Calculated properties

Mo2AsPO in P2/m, 1/1 superlattice / LDA / enthalpy of formation: -0.63 eV per atom
PbGeSn2S2Se2 in P4/mmm, 3/3 superlattice / PET-OMat-S (machine-learned potential) / enthalpy of formation: -0.37 eV per atom
BaAsBr in Cc / SevenNet-l3i5 (machine-learned potential) / enthalpy of formation: -1.08 eV per atom
Gd2LaYO6 in P3m1, 2/2 superlattice / SevenNet-l3i5 (machine-learned potential) / enthalpy of formation: -3.44 eV per atom
Ti2MoWSe2S2 in P3m1, 1 + 1 superlattice / PET-OMAD-S (machine-learned potential) / enthalpy of formation: -0.76 eV per atom
Zr2Sn2S4SeTe3 in Pm, 2/2 superlattice / GGA-PBEsol / enthalpy of formation: -0.74 eV per atom
titanium diselenide in I-42d / PW91 / enthalpy of formation: -0.88 eV per atom
RbYF4 in R-3m / GGA-PBE (remark: doubtful: it includes the strain energy of another functional's geometry) / enthalpy of formation: -3.72 eV per atom
GaSc2N3 in P-3m1 / LDA / enthalpy of formation: -1.64 eV per atom
SrNaHg2 in Fm-3m / r²SCAN / enthalpy of formation: -0.40 eV per atom
VSnSe2S2 in Pm, 1 + 1 superlattice / LDA (remark: doubtful: it includes the strain energy of another functional's geometry) / enthalpy of formation: -0.56 eV per atom
AlInGa2SbAs3 in R3m, 1/1 superlattice / PBE+D3(BJ) (remark: doubtful: it includes the strain energy of another functional's geometry) / enthalpy of formation: -0.18 eV per atom
HgZnSTe in P3m1 / SevenNet-0 (machine-learned potential) / enthalpy of formation: -0.35 eV per atom
Na2TaNbO6 in Pmm2, 1/1 superlattice / PW91 (remark: doubtful: it includes the strain energy of another functional's geometry) / enthalpy of formation: -2.61 eV per atom
PdPtNi2Ge4 in Pm, 1/1 superlattice / PET-OMat-S (machine-learned potential) / enthalpy of formation: -0.37 eV per atom
Y2GaN3 in P-3m1 / GGA-PBE / enthalpy of formation: -1.07 eV per atom
SrGaSi in Pmma, 1/1 superlattice / revPBE+D3(BJ) (remark: doubtful: it includes the strain energy of another functional's geometry) / enthalpy of formation: -0.46 eV per atom
LiCuClBr in Pm, 2/2 superlattice / rSCAN (remark: doubtful: it includes the strain energy of another functional's geometry) / enthalpy of formation: -1.22 eV per atom
AgPtCuAl in P4/mmm, 1 + 1 superlattice / LDA / enthalpy of formation: -0.40 eV per atom
K2La2BiSb in Pmm2, 2/2 superlattice / GGA-PBEsol / enthalpy of formation: -0.45 eV per atom
Na3As-type sodium phosphide / r2SCAN+D3(BJ) (remark: doubtful: it includes the strain energy of another functional's geometry) / enthalpy of formation: -0.49 eV per atom; vs observed: formation enthalpy -32 kcal/mol (Na3As type)
cubic perovskite lanthanum aluminate / r²SCAN / enthalpy of formation: -3.69 eV per atom; vs observed: La2Al2O6 (R-3c): formation enthalpy -3588 kJ/mol, or -3.7185 eV/atom (298 K)
lithium gallium selenide in P-3m1 / GGA-PBEsol / enthalpy of formation: -0.78 eV per atom
Zr2PdPtSi4 in Pm, 2/2 superlattice / GGA-PBEsol / enthalpy of formation: -0.77 eV per atom
Cd2PCl, two-dimensional (2D) nanosheet / LDA (remark: doubtful: it includes the strain energy of another functional's geometry) / enthalpy of formation: -0.28 eV per atom
Li2VS2 in Fmm2 / SevenNet-l3i5 (machine-learned potential) / enthalpy of formation: -0.94 eV per atom
Mg2Zn2S3Te in Pmm2 / PBE+D3(BJ) (remark: doubtful: it includes the strain energy of another functional's geometry) / enthalpy of formation: -0.98 eV per atom
CoNi3Al8 in C2/m / GGA-PBE (remark: doubtful: it includes the strain energy of another functional's geometry) / enthalpy of formation: -0.39 eV per atom
CsSnBrICl in P4/mmm, 1/1 superlattice / PET-OMAD-S (machine-learned potential) / enthalpy of formation: -1.26 eV per atom
Bi2Te2S, two-dimensional (2D) nanosheet / r2SCAN+rVV10 (remark: doubtful: it includes the strain energy of another functional's geometry) / enthalpy of formation: -0.31 eV per atom
HfZr2MoC4 in Cm / MACE-MPA-0 (machine-learned potential) / enthalpy of formation: -0.24 eV per atom
MoWO6 in P21/m, 2 + 2 superlattice / GGA-PBE (remark: doubtful: it includes the strain energy of another functional's geometry) / enthalpy of formation: -2.03 eV per atom